{"compound": "LiIrBiAsO6", "space_group": "R3", "method": "PBEsol", "remark": "doubtful: the cell and its end members may not have kept one structure", "LiIrBi2O6–LiIrAs2O6 mixing energy (R3 endmembers as reference) [meV per atom]": -50.56}